Formula  Symmetry  Functional  Refractive index in the long-wavelength limit  Electronic contribution to the dielectric constant  Index of refraction at 589 nm  Δn(λ → ∞)  Double refraction for 589 nm light  Constringence
POBr3  Pnma  r²SCAN+rVV10 shifted to the HSE06 gap  1.84  3.39  1.88  0.112  0.127  30
Cs2NaNbOF5  I4mm, No. 107  r²SCAN shifted to the HSE06 gap  1.59  2.52  1.60  0.097  0.104  64